DFT results

optB86b-vdW predicts that a 6-layer MoS<sub>2</sub> slab in AbA CaC AbA BcB AbA BcB registry (stacking order: bottom → top, anions: uppercase) (remark: not checked against measurements; this method probably binds layers somewhat too strongly) has a binding energy per pair of adjacent layers of 25.23 meV Å⁻².